{"compound": "diamond cubic silicon", "system": "(S_Si + Ni_i) complex, total spin moment of 1 μB in the +1 charge state and 0 μB in the 0 charge state, with a metastable structure in the +1 charge state", "method": "DD-r2SCAN + one-dimensional multiphonon theory with HSE06 coupling", "remark": "it has rearranged away from the named sites; from an extrapolated curve; depends on where the coupling is taken; such values missed their lab check badly, and real capture can be far faster", "direct multiphonon capture cross-section at 300 K (hole capture at charge 0) [cm²]": 8.5e-18}